thermal ALD of Ru on Ru(0001) from RuF5, then SiH4, doses: 10 Pa for 2 s then 100 Pa for 10 s, with 5 s purges | a mean-field microkinetic model on rev-vdW-DF2 (worse than guessing on published processes) (remark: this model missed its lab check; some by-products' volatility is assumed; by-products leave only because the model's crowding weakens their binding; self-limited growth; the outcome rests on a by-product's vapour pressure, which is very unsure) | net Ru atom uptake per ALD cycle at 100 °C: 0.83 atoms/nm²
ABC-type thermal ALD of RuSi (A = RuH2(PF3)4, B = SiCl4, C = H2) on the Ru/Si termination of CsCl-type RuSi(110), doses: 10 Pa for 2 s then 100 Pa for 10 s then 100 Pa for 10 s, with 5 s purges | a mean-field microkinetic model on optB88-vdW//rev-vdW-DF2 (worse than guessing on published processes) (remark: this model missed its lab check; growth from the precursor alone may be false; self-limited growth, off the film's composition, with solid RuP favoured; not yet steady) | net Ru atom uptake per ALD cycle at 100 °C: 0.62 atoms/nm² | net Si atom uptake per ALD cycle at 100 °C: 0.029 atoms/nm²